Calculated properties

- Y2Co2Al (Immm): GGA-PBEsol bulk modulus 103 GPa